When CsAgIn2I8 (P-3, trigonal) is calculated with r2SCAN+rVV10, the formation energy per atom is -0.78 eV/atom.